{"formula": "Ru3NiAl4", "sg": "I4/mmm", "case": "neutral Al vacancy, 32-atom cell", "xc": "r2SCAN", "density of states within about 0.4 eV of the Fermi energy [states/eV per atom]": 0.577}
{"formula": "Cd2Ga8P8SeS", "sg": "Pm", "xc": "LDA", "remark": "doubtful: it includes the strain energy of another functional's geometry", "E_f [eV/atom]": -0.41}
{"formula": "YCu2Si2(100) surface", "sg": "I4/mmm", "case": "3.9 Å film", "xc": "HSE06", "theoretical band-gap energy [eV]": 0.00}
{"formula": "MgCuZn2Se4(100) surface", "sg": "I-42m", "case": "5.6 Å film", "xc": "r2SCAN+D3(BJ)", "density of states within about 0.2 eV of the Fermi energy [states/eV per atom]": 0.391}
{"formula": "CoNi3Cu6", "sg": "C2", "xc": "PBEsol", "magnetic moment per atom [μB per atom]": 0.26}
{"formula": "V(001) surface", "sg": "Pm-3n", "case": "8.9 Å film", "xc": "r2SCAN", "density of states within about 0.2 eV of the Fermi energy [states/eV per atom]": 1.397}
{"formula": "Ag4CdGe2S7", "sg": "Cc", "xc": "HSE06", "theoretical largest E_g near the Fermi energy [eV]": 1.896, "theoretical energy separation between the highest filled and lowest empty states [eV]": 1.896}
{"formula": "CaNi8", "sg": "I4/mmm", "case": "neutral N interstitial, 27-atom cell, from the pure elements", "xc": "PBEsol", "formation enthalpy [eV]": -0.51}
{"formula": "TaNiTe2", "sg": "Pmna", "case": "nanosheet, 1 layer", "xc": "PBEsol+DMFT", "theoretical band-gap energy [eV]": 0.00}
{"formula": "HfPd2Ag(110) surface", "sg": "P4/mmm", "case": "12.0 Å film", "xc": "HSE06", "remark": "doubtful: it includes the strain energy of another functional's geometry", "E_surf [J/m^2]": 1.44}
{"formula": "Ag2Cu2O3", "sg": "Fddd", "case": "N substitutional on O (next to 4 Cu), 1 in 12", "xc": "PBEsol", "lattice parameter a [Å]": 8.295, "unit-cell edge length b [Å]": 8.300, "c [Å]": 10.54, "average nearest-neighbor distance at the 4-coordinate dopant site [Å]": 1.937, "relative change in volume per atom [%]": -0.406}
{"formula": "FeCoPtNi", "sg": "R3m", "xc": "r2SCAN", "cell volume per atom [Å³ per atom]": 12.5}
{"formula": "Mg4S2SeTe", "sg": "P4mm", "xc": "r2SCAN", "cell volume per atom [Å³ per atom]": 20.8}
{"formula": "Sc4IrCu2Al(10-10) surface", "sg": "R-3m", "case": "4.0 Å film", "xc": "LDA", "density of states within about 0.2 eV of the Fermi energy [states/eV per atom]": 1.063}
{"formula": "HgAsP(11-20) surface", "sg": "R3m", "case": "20.3 Å film", "xc": "HISS", "remark": "doubtful: the cells may differ in a second way, such as a distortion that only some of them made, so their differences needn't come from the stated change", "E_vac − E_F [eV]": 5.09}
{"formula": "Ni3CuAl4", "sg": "Pmmm", "case": "Co substituting for Cu, 1 in 4", "xc": "BLYP", "density of states within about 0.4 eV of the Fermi energy [states/eV per atom]": 0.377}